First-principles data

Ta substituting for Ni at the Σ5 (310)[001] symmetric tilt grain boundary in NiAl with the CsCl structure, one solute atom per 0.78 nm²; r²SCAN (remark: not checked against measurements); solute binding energy at the most stable site relative to a substitutional site in bulk NiAl, negative if bound -2.23 eV